Simulation summary

cubic Ba<sub>2</sub>Si in Fm-3m, #225; r2SCAN; volume 42.5 Å^3/atom
hexagonal EuCuBi in P6<sub>3</sub>/mmc, #194; r²SCAN+rVV10; density of states at the Fermi level 0.17 per eV per atom